Simulation summary

At the GFN1-xTB (tight binding) level, Si2CGe in R3m (+1% biaxial strain in the (0001) plane) shows a cell volume per atom of 16.8 Å^3/atom.
According to PW91, ZrTa2NbN4 in No. 10 has a density of states N(E) averaged over approximately E_F ± 0.2 eV of 0.391 states/eV per atom.
At the DFT (LDA) level, Hf5Nb3C8 in P4/mmm (+1.5% biaxial strain in the (100) plane, other dimensions held) shows a calculated bandgap of 0.00 eV.
At the revPBE level, rhombohedral barium titanium oxide (-1% equibiaxial strain in (0001)) shows an energy difference ΔE with respect to the unstrained lattice of 2.411 meV/atom and an avg. in-plane stress (+ = tension) of -2.631 GPa.